DFT results

crystal & space group & case & functional & remark & result \\
\hline
rhombohedral Sc$_2$GeCl$_2$ & R$\bar{3}$m, rhombohedral & - & r2SCAN with spin-orbit coupling & - & inversion energy by r2SCAN (negative if inverted) 0.69 eV \\
BiTe & P-3m1 & (0001) surface & r2SCAN+D4 & - & surface energy 0.13 J/m² \\
trigonal ordered Mg$_{0.2}$Zn$_{0.8}$Te & P3m1, trigonal & - & HSE06 & - & lattice thermal conductivity along a at 300 K by the Boltzmann equation in HSE06 11.60 W/(m K); lattice thermal conductivity along b at 300 K by the Boltzmann equation in HSE06 11.60 W/(m K); lattice thermal conductivity along c at 300 K by the Boltzmann equation in HSE06 7.40 W/(m K); free path beyond which half of the heat is carried at 300 K by the Boltzmann equation in HSE06 246.0 nm; mean lattice thermal conductivity with one isotope of each element at 300 K by the Boltzmann equation in HSE06 10.56 W/(m K); share of the heat-carrying phonons' scattering that is by four-phonon collisions at 300 K by the Boltzmann equation in HSE06 15.7 % \\
orthorhombic Nb$_3$NaO$_6$ & Immm, orthorhombic & - & HSE06 & - & computed band gap 0.29 eV \\
tetragonal In$_2$ZnGeN$_4$ & I$\bar{4}$2m, tetragonal & - & r2SCAN & - & volume 13.4 Å³ per atom \\
monoclinic ZrCa$_2$O$_4$ & C2/m, monoclinic & - & r2SCAN & - & density 3.54 g/cm³; energy above competing phases 156 meV/atom; cohesive energy 6.37 eV/atom \\
spinel Co$_2$ZnO$_4$(311) surface & - & without spin polarization & r2SCAN+U & may be polar & surface energy 2.25 J/m² \\
LaInO & P4/nmm & (100) surface & r2SCAN & - & surface energy 0.66 J/m² \\